[DD-PBE0 on HSE06 geometries] zinc-blende Si0.5Ge0.5, Co substitutional on Si (Co_Si), atomically ordered alloy, net charge -2, electron spin 3/2, point symmetry close to -43m: total cobalt spin population = 2.10 electrons, total germanium spin population = 0.50 electrons, total silicon spin population = 0.40 electrons